First-principles data

crystal & space group & case & theory & remark & result \\
\hline
Ba2Hf3O8 & No. 12 & - & revPBE0 & - & calculated largest energy gap near the Fermi level 6.610 eV; calculated E_LUMO − E_HOMO 6.610 eV \\
NbNiCuAl (110) & No. 216 & film thickness 8.5 Å & DFT-r2SCAN & - & electron work function 4.7 eV \\
YScIrZn (110) & No. 216 & film thickness 9.5 Å & optB88-vdW & - & electron work function 2.9 eV \\
InGa3Se4 & - & point defect V_In (q = 0) in a sheet, cell size N_atoms = 32 & DFT-r2SCAN & - & separation of the outermost nuclei along the surface normal 5.058 angstrom; average outward relaxation of the first-neighbor shell around the defect -0.450 angstrom; largest host-atom relaxation distance 1.332 angstrom \\
La2Ir4ZnGe3 & P-4m2 & - & DFT-r2SCAN & - & density of states within about 0.4 eV of the Fermi energy 0.508 states/eV per atom \\
CoGaGe & No. 129 & - & DFT-PBEsol & - & unit-cell parameter a 3.920 angstrom; unit-cell edge length c 5.454 angstrom \\
Ga5Sb3Se3 & No. 25 & - & DFT-r2SCAN & - & calculated energy gap 0.4 eV \\
V2WCr3 (100) & No. 65 & film thickness 4.1 Å & rMS-RPBEl & - & density of states within about 0.2 eV of the Fermi energy 1.408 states/eV per atom \\
Al2TeSe4 (101) & No. 87 & film thickness 9.7 Å & DFT (LDA) & - & CBM depth below vacuum 4.4 eV \\
Mg2NiCu (110) & No. 225 & film thickness 6.5 Å & DFT (LDA) & - & electron work function 3.8 eV \\
RbKTeF6 & No. 143 & point defect Cu_i (q = 0), cell size N_atoms = 27 & DFT-r2SCAN & - & largest host-atom relaxation distance 1.144 angstrom \\
PtI3 & P321 & - & OFR2 & - & density of states within about 0.4 eV of the Fermi energy 0.701 states/eV per atom \\
Pd2Sn2Te5Se3 & P1 & - & MS-B86bl & - & calculated energy gap 0.0 eV \\
α-Ta2C & P-3m1 & - & r²SCAN+rVV10 & - & density of states within about 0.4 eV of the Fermi energy 0.231 states/eV per atom \\
CsLiZrF6 (11-20) & No. 149 & film thickness 8.2 Å & DFT-PBEsol & - & calculated minimum direct energy gap 4.623 eV \\
α-ZrI2 & No. 11 & 2D slab, 2L & rVV10 & - & CBM depth below vacuum 3.9 eV \\
Sr2Ag4SnGe3 & No. 115 & point defect Ge_Ag (q = 0) (site 3 of 3), 30-atom host supercell, chemical potentials taken from the elemental phases & r²SCAN+D3(BJ) & doubtful & defect formation energy 0.1 eV \\
Hf2FePdCu2Al2 & No. 25 & point defect Au_Pd, 1 of 4 replaced & DFT-r2SCAN & - & unit-cell parameter a 4.384 angstrom; lattice constant b 4.380 angstrom; unit-cell edge length c 6.297 angstrom; average bond length at the dopant site (8 nearest neighbors) 2.757 angstrom; volume change per atom 0.644 % \\
Ta5Nb3C8 & No. 166 & - & DFT-r2SCAN & - & density of states within about 0.4 eV of the Fermi energy 0.326 states/eV per atom \\
V4AgS8 & No. 119 & - & DFT-r2SCAN & - & unit-cell parameter a 6.880 angstrom; unit-cell edge length c 9.720 angstrom; crystallographic density Dx 4.101 g/cm³; average nearest-neighbour interatomic distance 2.328 angstrom; minimum distance between any two atoms 2.297 angstrom \\
γ-TiAl & P4/mmm & Mo substituting for Al, 1 in 16 & r²SCAN+rVV10 & - & density of states within about 0.4 eV of the Fermi energy 0.797 states/eV per atom \\
Sc4Pd2AgIn & No. 166 & point defect Sc_In (q = 0), cell size N_atoms = 32 & DFT-r2SCAN & - & largest host-atom relaxation distance 0.149 angstrom \\
Ir4BiSb3Se4 & R3 & - & DFT-PBEsol & - & threshold energy for strong absorption (10 per micrometer) 1.532 eV; R at 589 nm 53.18 %; index of refraction at 589 nm 5.437; k at 589 nm 2.240; index of refraction at 193 nm 1.554; k at 193 nm 2.479 \\
Hf4MnRh3 (110) & No. 123 & film thickness 4.5 Å & MACE-MPA-0 (machine-learned potential) & - & surface energy γ 1.6 J/m^2 \\
Sr2MgGa3Sn4 & No. 21 & point defect V_Ga (q = 0) (5-fold site), cell size N_atoms = 30 & DFT-r2SCAN & - & average outward relaxation of the first-neighbor shell around the defect -0.217 angstrom; largest host-atom relaxation distance 0.310 angstrom \\
V4Fe5Ga & P4/mmm & (110) surface, 8.0 Å film & DFT-PBEsol & - & calculated energy gap 0.0 eV \\
Mg3ZrIr4 & No. 229 & - & DFT-r2SCAN & - & density of states within about 0.4 eV of the Fermi energy 0.313 states/eV per atom \\
MgZn2Te3 (100) & No. 119 & film thickness 4.4 Å & MS0 & - & CBM depth below vacuum 3.1 eV \\
Ti2Sn2S5Se3 & No. 8 & point defect P_S (site 3 of 4), 1 of 10 replaced & DFT-PBEsol & - & substitution energy 1.8 eV \\
Ta4FeRh (101) & No. 124 & film thickness 3.9 Å & PBEsol+DMFT & - & largest paramagnetic-state d-shell local moment at long times 0.188 μB; largest instantaneous d-shell magnetic moment 1.756 μB; quasiparticle mass enhancement 1/Z 1.065 \\
GaAlSeS & No. 156 & 2D slab, 4L & r²SCAN+D3(BJ) & - & calculated energy gap 0.6 eV \\
IrPd7 & No. 225 & point defect V_Ir (q = 0), cell size N_atoms = 32 & DFT-HSE06 & - & density of states within about 0.4 eV of the Fermi energy 1.205 states/eV per atom \\